Relaxed structures from a DFT study of cleavage through a sheet of interstitial H in the (111) plane of Rh (Fm-3m); 31.98 H per nm² or 2 per primitive cell of the plane, neutral cell, cut between atomic planes 2.19 Å apart

They can include metastable forms, forms that only their symmetry keeps from distorting, and reference structures, such as a clean host or a free molecule. Many lattices were held, and may come from another functional. Learned potentials proposed many of the starting structures, and made any amorphous part.

A slab (2 H and 7 Rh atoms), relaxed in r2SCAN with the first atom held:
9
Lattice="2.6871 0 0 1.3436 2.3271 0 0 0 25.7" pbc="T T F"
Rh 1.342 0.776 12.832
H 2.685 0.804 5.122
Rh 1.342 0.743 6.229
Rh 2.685 1.555 8.448
Rh 2.685 0.007 10.638
Rh 2.685 1.552 15.027
Rh 2.685 0.004 17.213
Rh 1.342 0.781 19.437
H 2.685 1.554 20.404

A slab (2 H and 7 Rh atoms), relaxed in r2SCAN with the first atom held:
9
Lattice="2.6871 0 0 1.3436 2.3271 0 0 0 25.7" pbc="T T F"
Rh 1.349 0.771 12.832
Rh 1.349 0.771 6.295
Rh 2.693 1.546 8.44
Rh 1.349 2.322 10.624
Rh 2.693 1.546 15.015
Rh 1.349 2.322 17.205
H 2.693 1.546 18.627
Rh 1.349 0.771 19.72
H 1.349 2.322 20.69

A slab (2 H and 7 Rh atoms), relaxed in r2SCAN with the first atom held:
9
Lattice="2.6871 0 0 1.3436 2.3271 0 0 0 25.7" pbc="T T F"
Rh 1.344 0.776 12.832
H 0.007 0.004 5.261
Rh 1.349 0.779 6.228
Rh 2.692 1.555 8.45
Rh 0.003 0.002 10.638
Rh 2.685 1.55 15.026
Rh 4.027 2.325 17.214
Rh 1.339 0.773 19.437
H 2.681 1.548 20.403

A periodic cell of the crystal with a sheet of the guest (2 H and 7 Rh atoms), relaxed in r2SCAN:
9
Lattice="2.6871 0 0 1.3436 2.3271 0 -1.3436 0.7757 16.1746" pbc="T T T"
H 2.437 0.596 0.256
Rh 1.091 0.574 1.617
Rh 2.432 1.362 3.809
Rh 1.087 2.134 6.002
Rh 1.085 0.579 8.203
Rh -0.262 1.348 10.38
Rh 1.075 2.117 12.61
H 2.42 2.924 13.845
Rh -0.272 1.33 15.086

A periodic cell of the crystal with a sheet of the guest (2 H and 7 Rh atoms), relaxed in r2SCAN:
9
Lattice="2.6871 0 0 1.3436 2.3271 0 -1.3436 0.7757 15.9177" pbc="T T T"
H 2.583 1.518 0.098
Rh 1.278 0.743 1.376
Rh 2.62 1.519 3.582
Rh 1.275 2.296 5.77
Rh 1.274 0.744 7.968
Rh -0.069 1.52 10.155
Rh 1.274 2.295 12.365
H -0.07 1.522 13.614
Rh 1.266 0.743 14.83
